Simulation summary

| Crystal | Space group | Functional | Result |
|---|---|---|---|
| ZrRhPtAu | Pmmm | PBEsol+DMFT | largest long-lived d-shell local moment in the paramagnetic state 0.000 Bohr magnetons; max. instantaneous d moment 1.191 Bohr magnetons; quasiparticle mass enhancement 1.016 |
| PdPt7Ge2 | Cm | PBEsol+DMFT | largest long-lived d-shell local moment in the paramagnetic state 0.030 Bohr magnetons; max. instantaneous d moment 0.726 Bohr magnetons; quasiparticle mass enhancement 1.005 |
| TaV2Pd9 | P-3m1 | PBEsol+DMFT | largest long-lived d-shell local moment in the paramagnetic state 2.268 Bohr magnetons; max. instantaneous d moment 2.729 Bohr magnetons |
| ZrTiBSe | R3m | PBEsol+DMFT | largest long-lived d-shell local moment in the paramagnetic state 0.052 Bohr magnetons; max. instantaneous d moment 1.553 Bohr magnetons; quasiparticle mass enhancement 1.067 |